Calculated properties

Co2Cu7Sn3 (Imm2) was studied in MACE-MPA-0 (machine-learned potential), where its formation enthalpy equals 0.05 eV/atom.